Calculated properties

We ran WC on Cu5Sn2 (space group P4/mmm) (keeping the Pt5Sn2 lattice) and found that its density of states within about 0.2 eV of the Fermi level is 0.345 states/eV per atom.

When AuMgSn (space group F-43m) (keeping the MgCuSn lattice) is calculated with AM05+SOC, the density of states within about 0.2 eV of the Fermi level is 0.307 states/eV per atom and the mean Fermi velocity is 10.19 10⁵ m/s.

When Ge3Ni4Ti (space group Im-3m) is calculated with r2SCAN+rVV10, the density of states within about 0.2 eV of the Fermi level is 0.704 states/eV per atom.

We ran HSE06 on CuSiZn (space group F-43m) (keeping the AuCuSi lattice) and found that its density of states within about 0.2 eV of the Fermi level is 0.274 states/eV per atom and its mean Fermi velocity is 11.89 10⁵ m/s.

We ran PBEsol on Y2CoRu3P4 (space group C222) (+2% biaxial strain in the (001) plane) and found that its density of states within about 0.2 eV of the Fermi level is 0.544 states/eV per atom, its energy relative to the unstrained cell is 13.06 meV/atom and its mean in-plane stress, positive in tension is 6.717 GPa.

When AlAsN2Zr4 (space group P-6m2) (keeping the Ti4AlAsN2 lattice) is calculated with LDA, the density of states within about 0.2 eV of the Fermi level is 0.293 states/eV per atom.

When HfLaMg6 (space group P4/mmm) is calculated with HISS, the density of states within about 0.2 eV of the Fermi level is 0.444 states/eV per atom.

When C2Co4CuFeSc2 (space group I4/mmm) (at 2 GPa) is calculated with HSE06, the density of states within about 0.2 eV of the Fermi level is 0.378 states/eV per atom.